First-principles data

WMoSe4, sheet, +4.5% equibiaxial in-plane strain by HSE06@PBE → calculated band gap 1.6 eV
Mg2Cd6S3Se5 in #8 by MACE-MPA-0 (machine-learned potential) (remark: without LO-TO splitting) → highest zone-center phonon frequency 330 cm⁻¹
fcc platinum by LDA+SOC → calculated band gap 0.0 eV [experiment: band gap = 0 eV (a metal, no gap)]
Cd3Zn3STe5 in #8, under biaxial strain of -1% in the (001) plane by DFT (PBEsol) → hole mass (harmonic mean over directions) 0.184 m_e, energy relative to the unstrained cell 1.870 meV/atom, mean in-plane stress, positive in tension -0.916 GPa
InSbSe2Te, sheet by DFT (PBEsol) (remark: doubtful) → ionization potential 5.6 eV
LaLuAl2O6 in R32 by hybrid DFT (HSE06) → calculated band gap 6.7 eV
α-Ga4GeO8 by DFT-LDA → mean electron effective mass 0.26 electron masses
La2S2Se in #164 by DFT (PBEsol) → mean electron effective mass 0.77 electron masses
GST124 (GeSb2Te4), sheet by HSE06@PBE → calculated band gap 0.8 eV
GeSi7 in #8 by GFN1-xTB (tight binding) → volume 22 Å³ per atom
3R-molybdenum disulfide in #160, shear strain of +2.25% between the [0001] and [11-20] directions by PBE+D3(BJ) (remark: doubtful: the result may have an error that comes from the set-up or the analysis) → mean electron effective mass 0.62 electron masses [experiment: MoS2 (P63/mmc): electron mass = 0.85 m_e (approximate, electron-doped surface layer, density of order 1e13 cm-2, ARPES)]
In4GaN5 in #160 by DFT (PBEsol) → volume 15 Å³ per atom